crystal & space group & theory & shear modulus [GPa] & Young's modulus [GPa] \\
\hline
Li₅Lu₃HfPt₁₂Be₄₉Zn₂ & Pmm2, #25 & r2SCAN meta-GGA & 128 & 298 \\
Mo₁₆S₃₁ & R3m, #160 & r2SCAN+rVV10 & 38 & 93 \\
TlIn₇S₈ & R3m, #160 & r2SCAN+rVV10 & 17 & 43 \\
Cs₂NaInAs₂ & Ibam, #72 & r2SCAN+rVV10 & 12 & 30 \\
Sm₂V₂O₇ & Fd-3m, #227 & r2SCAN+U & 88 & 231 \\
Sb₂TeS₂ & Pnma, #62 & r2SCAN+D4 & 10 & 24 \\
VRu₂Rh₈Ir & Pmm2, #25 & r2SCAN meta-GGA & 131 & 343 \\
K₂HgZn₂SiTe₆ & C2/c, #15 & r2SCAN meta-GGA & 9 & 24 \\
B₉C₇N₈ & R3m, #160 & r2SCAN meta-GGA & 90 & 220 \\
TaW₂B & Cmcm, #63 & GGA-PBEsol & 183 & 459 \\
ordered Sn₀.₅Ge₀.₅Se₀.₅S₀.₅ & P2₁/m, #11 & r2SCAN+rVV10 & 20 & 48 \\
Hf₃CO₄ & Cmcm, #63 & r2SCAN meta-GGA & 76 & 202 \\
Cr₄Ga & R-3m, #166 & r2SCAN meta-GGA & 110 & 247 \\
CsBa4SrTa3Nb3O18 & Pmm2 & r2SCAN meta-GGA & 103 & 261 \\
Sr2Rh & I4/mcm & r2SCAN meta-GGA & 16 & 41 \\
Rb₆Ni₅O₉(O₂) & P-1, #2 & r2SCAN+U & 9 & 24 \\
Y₃Re₅In & P6₃/mmc, #194 & r2SCAN meta-GGA & 65 & 173 \\
Y4Mg3In14Sn3N24 & Cm & r2SCAN meta-GGA & 60 & 158 \\
ordered LiIn₀.₅Al₀.₅ & Pmma, #51 & r2SCAN meta-GGA & 34 & 82 \\
Mg₂AlF₇ & P-1, #2 & r2SCAN meta-GGA & 49 & 123 \\
Sm₃O₃(AsO₄) & P2₁/c, #14 & r2SCAN meta-GGA & 56 & 145 \\
La₃YCr₄O₁₆ & P1, #1 & r2SCAN+U & 44 & 117 \\
V₂Mn₃Ge₃ & P6₃/mcm, #193 & r2SCAN meta-GGA & 67 & 170 \\
In₄GeAs₃ & I-42m, #121 & r2SCAN+rVV10 & 16 & 45 \\